Simulation summary

* Nb2Zr2C3 (space group C2/m, #12), Nb 3d5/2 photoelectron line: HSE06 binding energy from the Fermi level 202.25 eV